DFT results

AgCu3Br4 in P-43m, #215 | r²SCANh (remark: doubtful: it includes the strain energy of another functional's geometry) | energy of mixing from CuBr and AgBr in the F-43m structure 10.55 meV/atom